CdZn3O4 (Amm2), +1.5% biaxial strain in the (001) plane | PBE | average volume per atom 13.6 Å3/atom